DFT results

| formula | space group | case | theory | remark | result | expt. |
|---|---|---|---|---|---|---|
| hexagonal Sc4C2SSe (11-20) | P-6m2 | 5.2 Å thick | HSE | doubtful: it includes the strain energy of another functional's geometry | E_surf 1.77 J m⁻² | - |
| InGa7AsP7 | Pmm2 | close pair | HSE | - | calculated largest Eg near the Fermi energy 2.085 eV; calculated energy of the lowest unoccupied state relative to the highest occupied state 2.085 eV | - |
| monoclinic HgZn4Se3STe | Pm | - | GGA-PBEsol | - | ΔEf -0.50 eV per atom | - |
| tetragonal Zr2TiCu (110) | P4/mmm | 10.8 Å thick | r²SCAN | - | calculated Eg 0.00 eV | - |
| CaZnSbH | R3m | S substituting for Sb, 1 in 8 | SG4 | - | calculated energy of the lowest unoccupied state relative to the highest occupied state 0.000 eV | - |
| orthorhombic CrMoAs2 (010) | Pmc21 | 12.5 Å thick | r2SCAN+rVV10 | - | calculated Eg 0.00 eV | - |
| monoclinic KHgSe (001) | C2/m | 7.2 Å thick | GGA-PBEsol | - | ionization energy 3.33 eV | - |
| orthorhombic HfPtSi2 | Pmn21 | - | r²SCAN | - | density of states within about 0.4 eV of the Fermi energy 0.316 states/eV per atom | - |
| Li5PbNb2O8 | P2 | close pair | r²SCAN | - | lattice constant a 6.467 Å; lattice parameter b 6.084 Å; lattice parameter c 9.206 Å | - |
| Ca2MgZn4Al3 | C222 | Ni substituting for Al (5-fold site), 1 in 9 | GGA-PBEsol | doubtful | substitution energy 0.45 eV | - |
| monoclinic GeSiN2O | Pc | point defect F_O (next to 1 Ge and 1 Si), 1 out of 8 | GGA-PBEsol | - | cell spin magnetic moment 1 μB; largest local spin magnetic moment μ_spin 0.179 μB | - |
| trigonal La3Te2S | P-3m1 | neutral point defect v_La (next to 6 Te), 24-atom supercell, referenced to the pure elements | r²SCAN | - | E_f 1.39 eV | - |
| rock-salt PbS | - | - | vdW-DF2 | - | calculated largest Eg near the Fermi energy 0.770 eV; calculated energy of the lowest unoccupied state relative to the highest occupied state 0.770 eV | band gap = 0.41 eV (direct) |
| V2Co2Au | P4/mbm | - | GGA-PBEsol | - | density of states within about 0.2 eV of the Fermi energy 1.069 states/eV per atom; shear modulus (VRH average) 89.06 GPa; Young's modulus (Voigt–Reuss–Hill average) 236.7 GPa; single-crystal elastic constant C11 341.5 GPa; single-crystal elastic constant C12 175.6 GPa; single-crystal elastic constant C13 167.4 GPa | - |
| rhombohedral Sc3VO6 | R-3 | - | HSE | doubtful | calculated largest Eg near the Fermi energy 2.923 eV | - |
| trigonal Al3P2Sb | P3m1 | - | r²SCAN | - | lattice constant a 4.031 Å; lattice parameter c 9.929 Å | - |
| trigonal Li2TeCl6 | P-31m | neutral point defect v_Li, 27-atom supercell, referenced to the pure elements | TPSS | doubtful: it includes the strain energy of another functional's geometry | E_f 4.23 eV | - |
| W2Mo4C5Si | P3m1 | Ga substituting for Si, 1 in 4 | GGA-PBEsol | - | density of states within about 0.4 eV of the Fermi energy 0.365 states/eV per atom | - |
| rhombohedral YFeGe2 | R-3m | - | GGA-PBEsol | not the ground state; without LO-TO splitting | ω_max(Γ) 269 cm^-1 | - |
| tetragonal MgTe (100) | P42/mnm | 15.5 Å thick | PET-OMat-S+D3(BJ) (machine-learned potential) | - | E_surf 0.31 J m⁻² | - |
| tetragonal NbW2Ge2Si4 | I4mm | - | r2SCAN+SOC | doubtful: it includes the strain energy of another functional's geometry | ΔEf -0.21 eV per atom | - |
| tetragonal TiVGe | I4/mmm | - | GGA-PBEsol | - | ΔEf -0.63 eV per atom | - |
| tetragonal DyTi2Ga4 | I4/mmm | - | GGA-PBEsol | - | density of states within about 0.4 eV of the Fermi energy 1.451 states/eV per atom; electron spin polarization in an energy window around EF -43.24 %; largest local spin magnetic moment μ_spin 4.748 μB | - |
| orthorhombic Mn2Fe3Al3 (010) | Immm | 5.9 Å thick | PBEsol+DMFT | - | maximum long-time d-shell magnetic moment in the paramagnetic phase 1.656 μB; largest unscreened (instantaneous) d-shell local moment 2.559 μB; QP mass enhancement 2.711 | - |
| orthorhombic RbMnO4 (001) | Pnma | 3.8 Å thick | HSE | - | ⟨dNN⟩ 1.809 Å; film thickness measured between the outermost atomic centers 2.652 Å; minimum atomic pair distance r_min 1.574 Å | - |
| monoclinic LaMoO4 (010) | C2/c | 11.4 Å thick | r²SCAN | - | ⟨dNN⟩ 1.944 Å; film thickness measured between the outermost atomic centers 10.79 Å; minimum atomic pair distance r_min 1.742 Å | - |
| hexagonal TaVB4 | P6/mmm | - | HSE | - | density of states within about 0.2 eV of the Fermi energy 0.303 states/eV per atom | - |
| tetragonal CoNi2Al2 | I4/mmm | - | MACE-MPA-0 (machine-learned potential) | - | single-crystal elastic constant C44 117.5 GPa; Poisson's ratio from the Hill-averaged bulk and shear moduli 0.301; polycrystalline longitudinal elastic wave velocity vl 6.350 km/s; shear sound speed (polycrystalline) 3.390 km/s; elastic-constant Debye temperature TD 498.2 K | - |
| rhombohedral In3Se2 (10-11) | R-3m | 7.0 Å thick | r²SCAN | - | density of states within about 0.2 eV of the Fermi energy 0.475 states/eV per atom | - |
| hexagonal MnMoP2 | P63/mmc | - | r²SCAN | doubtful | compression modulus 150 GPa | - |
| tetragonal LaZnRhGe2 (100) | I-4m2 | 8.3 Å thick | r²SCAN | - | electron work function 3.60 eV | - |
| hexagonal Nb2NiAl3 (10-10) | P63/mmc | 4.4 Å thick | HSE | doubtful: it includes the strain energy of another functional's geometry | E_surf 2.26 J m⁻² | - |